compound; space group; system; method; HSE06-calculated chlorine adsorption energy ΔE_Cl [eV]
CoNi3Te8; R-3m, no. 166; (01-12) slab; the study of adsorption in HSE06 (starting from r2SCAN's structures); -0.19
Pt2TiAl; P63/mmc; (11-20) surface; the study of adsorption in HSE06 (starting from r2SCAN's structures); -1.91